Computed values

reactant complex of the gas-phase protolysis Co(tmeda)Cl2 + (CH3)2NNH2 → Co(CH3N(CH3)NH)(tmeda)Cl + HCl, quartet; tmeda: tetramethylethylenediamine by ωB97X-D3(BJ) → H-Cl distance (bond that the reaction forms) 2.33 Å, H-Cl Mayer bond order (bond that the reaction forms) 0.09
pre-reactive complex in the gas-phase reaction of VCl₄ with CH₃CH(CH₃)OH forming V(CH₃CH(CH₃)O)Cl₃ and HCl, spin multiplicity 2 by ωB97X-D3(BJ) → H-Cl distance (bond that the reaction forms) 2.56 Å, H-Cl Mayer bond order (bond that the reaction forms) 0.03
first-order saddle point on the gas-phase protolysis pathway from WO₂Cl₂ + HBr to WO₂BrCl + HCl, on the singlet potential energy surface by ωB97X-D3(BJ) → H-Cl distance (forming bond) 1.63 Å, H-Cl Mayer bond order (forming bond) 0.37